{"compound": "(101) surface of α-cristobalite SiO2 with an areal chlorine density of 4.9 nm⁻²", "system": "reaction Mo(CO)6 → Mo(CO)5* + CO, simulation cell cross-section 1.63 nm²", "method": "HSE06-D3(BJ)//r²SCAN+rVV10", "remark": "not checked against measurements", "reaction energy to the adsorbed products, relative to the separated reactants [eV]": 0.72, "net reaction energy with reactants and products at infinite separation [eV]": 0.90, "by-product desorption energy [eV]": 0.18}
{"compound": "clean Ru(0001) surface", "system": "reaction Ru(tmm)(CO)3 → C7H5O3Ru* + H* (by C-H scission; Ru(tmm)(CO)3 = tricarbonyl(trimethylenemethane)ruthenium) at a full inhibitor layer of ethanol (bound by EtOH → C2H5O* + ½ H2; 5.7 per nm²), less one molecule per cell,, simulation cell cross-section 1.57 nm²", "method": "r²SCAN+rVV10", "remark": "not checked against measurements; no path to this product was searched; the inhibitors move aside, over an unknown barrier", "reaction energy to the adsorbed products, relative to the separated reactants [eV]": -2.57}
{"compound": "clean Mo(110) surface", "system": "reaction HfCl4 → HfCl3* + Cl* at a full inhibitor layer of pyridine (bound by pyridine → C5H4N* + ½ H2; 4.6 per nm²), simulation cell cross-section 1.54 nm²", "method": "r²SCAN+rVV10", "remark": "not checked against measurements; other bonds change too", "reaction energy to the adsorbed products, relative to the separated reactants [eV]": -0.74}
{"compound": "reaction Ir(Me-amd)(CO)2* + O* → Ir(CO)2* + CH3NC(CH3)(O)NCH3* on Ir(111)", "system": "Me-amd: N,N'-dimethylacetamidinate", "method": "optB88-vdW//rev-vdW-DF2", "remark": "this method puts whole depositions too far uphill", "Δ_rE for separately adsorbed species [eV]": 0.77}
{"compound": "a-Al2O3 with a surface OH coverage of 7.2 per nm²", "system": "reaction O-H* + Mo(PhEt)2 → O-Mo(PhEt)(PhEt·H)* (Mo(PhEt)2 = bis(ethylbenzene)molybdenum) at a full inhibitor layer of bis(dimethylamino)dimethylsilane (bound by SiMe2(NMe2)2 + H* → SiC4H12N* + C2H7N; 1.8 per nm²), simulation cell cross-section 1.11 nm²", "method": "optB88-vdW//r²SCAN+rVV10", "remark": "not checked against measurements; a spectator ligand has slipped on or left its metal; one patch of a glass that a learned potential made; the slab has a lower form", "reaction energy to the adsorbed products, relative to the separated reactants [eV]": 0.64}